## Lu₄Pt₂CoNiSb₄ (R3m, No. 160)
r2SCAN meta-GGA results
remark: doubtful: it includes the strain energy of another functional's geometry
mixing energy relative to Lu₂PtNiSb₂ and Lu₂PtCoSb₂ in the R3m structure: -2.356 meV per atom